{"compound": "tetragonal CsTa₈Si₂Te₈", "space_group": "P422", "method": "r2SCAN+rVV10", "atomic volume [Å3/atom]": 27}
{"compound": "NaBaV3O9", "space_group": "P-6c2", "method": "r2SCAN", "atomic volume [Å3/atom]": 17}
{"compound": "KSc21Zr4As20Te10", "space_group": "C2/m", "method": "r2SCAN", "atomic volume [Å3/atom]": 25}
{"compound": "rhombohedral Hf₂W₃Al", "space_group": "R3̄m", "method": "r2SCAN", "atomic volume [Å3/atom]": 18}